First-principles data

monoclinic B3AlNAsP2 (#6); GGA-PBEsol; bulk modulus 153 GPa